Computed values

| formula | case | method | on-site force constant along the stiffest axis (all other atoms fixed) [eV/Å²] | intermediate principal value of the onsite force-constant tensor Φ_ii (all other atoms clamped) [eV/Å²] | on-site force constant along the softest direction (all other atoms fixed) [eV/Å²] |
|---|---|---|---|---|---|
| diamond cubic silicon | substitutional arsenic paired with the fluorine interstitial (As_Si–F_i), charge 0, C3v symmetry, atom: the defect's F, with 1 Si as neighbours | DFT (r2SCAN) | 12.0 | 4.61 | 4.54 |